Simulation summary

the aqueous cleavage of the Si-Cl bond of Si(SiH3)3-Cl (a cluster model of silicon after a halogen's etch) by HF2⁻, 6 further explicit waters, etchant at 1 mol/L, associative path by r²SCAN-D4/SMD//B3LYP-D4 (remark: this method missed its lab check; rough, as its top isn't a saddle) => maximum Gibbs energy rise from the reactants or any minimum to a later transition state at 25 °C 38.2 kJ/mol, decadic logarithm of the Eyring–Polanyi rate per bond in s⁻¹ at 25 °C with etchant at 1 mol dm⁻³ 6.1